Computed values

We ran r2SCAN+rVV10 on rescaled r2SCAN geometries on H diffusing interstitially in hexagonal Ta2AlC in P63/mmc, no. 194 (remark: not checked against measurements) and found that its migration energy Em within the (001) plane excluding ZPE is 0.49 eV and its Em in the (001) plane (incl. r2SCAN ZPE) is 0.51 eV. When H diffusing interstitially in hexagonal Ti2AlC in P63/mmc, no. 194 is calculated with r2SCAN meta-GGA (remark: not checked against measurements), the migration energy Em within the (001) plane excluding ZPE is 0.39 eV and the (001) in-plane migration barrier with zero-point correction is 0.34 eV. When O diffusing interstitially in trigonal Ni2Al3 in P-3m1, no. 164 is calculated with RPBE on rescaled r2SCAN geometries (remark: not checked against measurements; a lower path may have been missed; reaching this path from the most stable site may cost more), the migration energy Em within the (001) plane excluding ZPE is 0.76 eV and the Em in the (001) plane (incl. r2SCAN ZPE) is 0.75 eV. We ran r2SCAN meta-GGA on H diffusing interstitially in trigonal Ta2C in P-3m1, no. 164 (remark: not checked against measurements) and found that its migration energy Em within the (001) plane excluding ZPE is 0.47 eV and its (001) in-plane migration barrier with zero-point correction is 0.44 eV. When H diffusing interstitially in trigonal Ta2N in P-31m, no. 162 is calculated with PBEsol on rescaled r2SCAN geometries (remark: not checked against measurements; reaching this path from the most stable site may cost more), the migration energy Em within the (001) plane excluding ZPE is 0.54 eV and the Em in the (001) plane (incl. r2SCAN ZPE) is 0.62 eV. When C diffusing interstitially in hexagonal TaN in P-6m2, no. 187 (at rest C takes a site of N and pushes that atom out) is calculated with PBEsol on rescaled r2SCAN geometries (remark: not checked against measurements; a lower path may have been missed), the migration energy Em within the (001) plane excluding ZPE is 2.42 eV and the Em in the (001) plane (incl. r2SCAN ZPE) is 2.35 eV. We ran RPBE on rescaled r2SCAN geometries on H diffusing interstitially in hexagonal TaB2 in P6/mmm, no. 191 (remark: not checked against measurements; the real crystal is probably full of vacancies, unlike this ideal one) and found that its migration energy Em within the (001) plane excluding ZPE is 0.40 eV and its Em in the (001) plane (incl. r2SCAN ZPE) is 0.39 eV. We ran r2SCAN+rVV10 on rescaled r2SCAN geometries on B diffusing interstitially in orthorhombic TiSi2 in Fddd, no. 70 (with a the shortest axis and c the longest) (remark: not checked against measurements; by separate channels that join only at a higher energy) and found that its migration energy Em within the (001) plane excluding ZPE is 1.73 eV and its Em in the (001) plane (incl. r2SCAN ZPE) is 1.69 eV.